First-principles data

AM05 run on SnGeO4 (#65), neutral Sn vacancy, cell size N_atoms = 24 finished: net spin moment of the cell = 3.944 μB, largest spin moment on one atom = 0.770 μB
r2SCAN+rVV10 run on PbCdPF (#129), neutral Cd-on-Pb antisite, cell size N_atoms = 32 finished: calculated widest gap near the Fermi level = 0.738 eV, calculated gap between filled and empty levels = 0.738 eV
PBE run on B2 RuSi, (110) surface plane, 8.2 Å thick layer finished: work function = 4.9 eV
PBE run on WSi2, (001) film, about 8 Å thick, with As for the outermost Si finished: density of states within about 0.2 eV of the Fermi level = 0.659 states/eV per atom